DFT-HSE06 gives the (11-20) surface of rhombohedral ordered AlAs₀.₆Sb₀.₄ in R3m (4.1 Å thick layer) a calculated direct band gap of 2.527 eV.

DFT-HSE06 predicts that the (110) surface of tetragonal CdCN₂ in I-42d (13.8 Å thick layer) has a calculated direct band gap of 3.937 eV.